First-principles data

We ran GGA-PBEsol on Cs2PdH2 in I4/mmm and found that its C44 is -0.33 GPa. When ordered PbS0.2Se0.8 in I4/mmm is calculated with WC, the calculated min. direct gap is 0.270 eV. When Cs2NaInBr3Cl3 in Fmm2 is calculated with TM, the formation energy is -1.7 eV/atom. When ordered AlP0.75Sb0.25 in I-42m is calculated with r²SCAN, the volume is 22 A^3/atom. When HfPdTe4 in P-3m1 is calculated with GGA-PBEsol (remark: without LO-TO splitting), the highest phonon wavenumber at q = 0 (without LO–TO splitting) is 204 cm^-1. When ordered Cs0.5Na0.5ZnP in P-3m1 is calculated with PET-OMat-S (machine-learned potential), the compression modulus is 39 GPa. We ran GFN1-xTB (tight binding) on Ge-I (at 1 GPa) and found that its calculated band gap Eg is 0.0 eV. When AgAuSn2 in P4/mmm is calculated with SCAN+rVV10 (remark: doubtful), the mean magnitude of the group velocity on the Fermi surface is 8.703 10⁵ m/s.